Computed values

r2SCAN+U, scaled to measurement predicts that Cd1 Cs1 O4 P1 (P63) has an energy of Mn²⁺'s emission from r2SCAN+U of 2.53 eV.